{"compound": "aluminum chloride", "space_group": "C2/m", "method": "PBE+D3(BJ)", "distance from chlorine to the closest atom in its first coordination shell [Å]": 2.330, "longest center-to-vertex distance in the Cl coordination polyhedron [Å]": 2.332}
{"compound": "tin tetrachloride", "space_group": "P2/c", "method": "r2SCAN+D3(BJ)", "distance from chlorine to the closest atom in its first coordination shell [Å]": 2.322, "longest center-to-vertex distance in the Cl coordination polyhedron [Å]": 2.596}